Crystal, Space group, Method, Result
WNb2La2SrO12, C2/c, r2SCAN, bulk modulus 99 GPa
tetragonal scheelite BVO, I41/a, HSE06, "complexity factor of the holes in HSE06 6.5; hole mass in HSE06, in the lightest direction 1.07 mₑ; hole mass in HSE06, in the heaviest direction 1.62 mₑ; least vertical distance from the holes' band to the next, near its edge, in HSE06 0.63 eV; assured complexity factor of the holes in HSE06 6.5; assured density-of-states mass of the holes in HSE06 4.19 mₑ"